Simulation summary

* Si(110) surface with each topmost Si atom bonded to one H atom, etch step (*Si)(*SiH)2Si(OH) + H2O(g) → (*Si)(*SiH)Si(OH)2 + *SiH2 (H2O breaking the Si-Si chain bond), 1.25 nm² cell: transition-state theory on RPBE//r²SCAN+rVV10 (remark: r2SCAN+rVV10 missed its lab check on barriers) base-10 logarithm of the reaction rate in s⁻¹ per unoccupied site, starting from the gaseous reactant at 1 Torr and 25 °C -33.8, base-10 logarithm of the reaction rate in s⁻¹ per unoccupied site, starting from the gaseous reactant at 1 Torr and 250 °C -18.4, base-10 logarithm of the reaction rate in s⁻¹ per unoccupied site, starting from the gaseous reactant at 1 Torr and 600 °C -10.1
* α-cristobalite SiO2(101) with 4.9 single silanols per nm², reaction O-ZrCl3* + NH3 → O-ZrCl2(NH2)* + HCl (co-reactant's ligand exchange; following O-H* + ZrCl4 → O-ZrCl3* + HCl; the grafted Zr is bonded to one O and one OH of the surface), 1.63 nm² cell: transition-state theory on ωB97M-V//r²SCAN+rVV10 (remark: r2SCAN+rVV10 missed its lab check on barriers; the products lie above the transition state) log₁₀ of the rate of crossing the barrier from the gas, per free site, in s⁻¹, at p = 1 Torr and T = 300 °C -3.2, log₁₀ of the rate of crossing the barrier from the gas, per free site, in s⁻¹, at p = 1 Torr and T = 400 °C -2.3, log₁₀ of the first-order rate constant for reaction from the adsorbed state, in s⁻¹, at 100 °C -10.5, log₁₀ of the first-order rate constant for reaction from the adsorbed state, in s⁻¹, at 200 °C -5.4, log₁₀ of the first-order rate constant for reaction from the adsorbed state, in s⁻¹, at 300 °C -2.1, log₁₀ of the first-order rate constant for reaction from the adsorbed state, in s⁻¹, at 400 °C 0.2
* otherwise hydrogen-covered silicon (001)-(2×1) surface, reaction SiH3Cl(g) → SiH2Cl* + H* (dissociative adsorption) at the two atoms of one dimer (bare Ge and bare Ge), 2.36 nm² cell: transition-state theory on HSE06-D3(BJ)//r²SCAN+rVV10 (remark: r2SCAN+rVV10 missed its lab check on barriers) log₁₀ of the rate of crossing the barrier from the gas, per free site, in s⁻¹, at p = 1 Torr and T = 400 °C 2.3, log₁₀ of the rate of crossing the barrier from the gas, per free site, in s⁻¹, at p = 1 Torr and T = 600 °C 2.2, log₁₀ of the rate of crossing the barrier from the gas, per free site, in s⁻¹, at p = 1 Torr and T = 800 °C 2.3, log₁₀ of the rate of crossing the barrier from the gas, per free site, in s⁻¹, at p = 1 Torr and T = 1000 °C 2.3, log₁₀ of the first-order rate constant for reaction from the adsorbed state, in s⁻¹, at 400 °C 9.5, log₁₀ of the first-order rate constant for reaction from the adsorbed state, in s⁻¹, at 600 °C 10.1